Simulation summary

## ScSi2NbO8 (I-4), neutral F interstitial, 48-atom cell
AM05 results
total spin magnetic moment of the cell: 1 Bohr magnetons
max. atomic spin moment m_s: 0.472 Bohr magnetons